Compound & Symmetry & System & Method & Calculated E$_g$ [eV] \\
\hline
tetragonal TaNa$_2$RbSe$_4$ & I$\bar{4}$2m & at 4 GPa & HSE & 2.8 \\
tetragonal Sn$_2$GeSi & P$\bar{4}$m2 & -1.5% biaxial strain in the (001) plane, other dimensions held & WC & 0.0 \\
LaAg2Al2 & I4/mmm & at 6 GPa & HSEsol & 0.0 \\
trigonal Ru$_2$Nb$_2$TiN$_5$ & P3m1 & - & r²SCAN & 0.0 \\
trigonal NaKAsH & P3m1 & on the lattice of KNaPH & HISS & 1.9 \\
Mg3Zn3S2Se2Te2 & C2 & - & HSE & 2.4 \\
IrPdCuGa & F-43m & at 10 GPa & MS2 & 0.0 \\
monoclinic HgBa$_2$O$_2$Br$_2$ & C2/m & -1.2% uniaxial strain along [001] & DSH & 6.2 \\
orthorhombic Al$_3$La$_2$Si & Pmm2 & - & PBEsol+D3(BJ) & 0.0 \\
monoclinic ordered BiSbSe0.5S0.5Te2 & P2/m, monoclinic & - & HSE06+D3(BJ) & 0.5 \\
BeCd3S2Se2 & R3m & -0.5% biaxial strain in the (10-10) plane & HSE & 1.8 \\
trigonal Nb$_2$TaZrN$_4$ & P3m1 & - & HSE & 0.0 \\
CsCl-type GaCo & - & - & HSE12 & 0.0 \\
cubic InPd$_3$ & Pm$\bar{3}$m & +1.5% biaxial strain in the (111) plane, other dimensions held & r²SCAN & 0.0 \\
Sr2Rh3Zn & R-3m & - & rev-vdW-DF2 & 0.0 \\
tetragonal MgKSb & P4/nmm & - & SCAN & 1.7 \\